{"formula": "Mg on Ga's site near the interface of amorphous Al2O3 on amorphous InGaZnO4", "case": "0.2 Å into the amorphous InGaZnO4 from interface 2, at a site bonded to 5 O", "xc": "TASK", "remark": "one site in one model; a metastable level in HSE06; the glass itself may hold the carrier; the same calculation in HSE06 missed its lab check", "trap energy ET − EV for the 0/-1 transition, with respect to the a-InGaZnO4 valence band [eV]": 0.52}
{"formula": "O-site C with added H close to the a-HfO2/a-InGaZnO4 interface", "case": "at a depth of 3.7 Å in amorphous InGaZnO4 from interface 2", "xc": "TASK", "remark": "one site in one model; the glass itself may hold the carrier; the passivant doesn't stay bonded at the defect; includes a wider rearrangement of the stack; its depth differs with its charge; the same calculation in HSE06 missed its lab check", "trap energy ET − EV for the +7/+5 transition, with respect to the a-InGaZnO4 valence band [eV]": 1.92, "trap energy ET − EV for the +5/+3 transition, with respect to the a-InGaZnO4 valence band [eV]": 2.45}
{"formula": "defect complex V_O + 2 Cl near the heterointerface of an amorphous SiO2 film on amorphous InGaZnO4", "case": "at a depth of 1.3 Å in amorphous InGaZnO4 from interface 1", "xc": "TASK", "remark": "one site in one model; a metastable level in HSE06; includes a wider rearrangement of the stack; its depth differs with its charge; the same calculation in HSE06 missed its lab check", "trap energy ET − EV for the +2/+1 transition, with respect to the a-InGaZnO4 valence band [eV]": 1.20}